Calculated properties

Calculations on ScGa2AlO6 (Cm) with PBE yield a mean bond length between the Sc site and its 6 nearest neighbours of 2.109 Å.
Calculations on a sheet of Sn2SSe (+3.2% uniaxial strain in its plane, at right angles to a shortest lattice vector) with HSE06@PBE yield a calculated minimum direct band gap of 1.674 eV.